Calculated properties

DFT-LDA gives ScAl2InO6 (space group Cm) (remark: doubtful: it includes the strain energy of another functional's geometry) an enthalpy of mixing ΔH_mix from the Cm end members ScAl3O6 and ScIn3O6 of 38.55 meV per atom.